crystal  functional  remark  binding energy of the free neutral atom to the sheet (positive if bound) [eV]
Sb adatom on freestanding monolayer 1T-SnS2  r2SCAN+rVV10  depends on the cell's size; a carrier spreads over the cell; not checked against measurements  0.99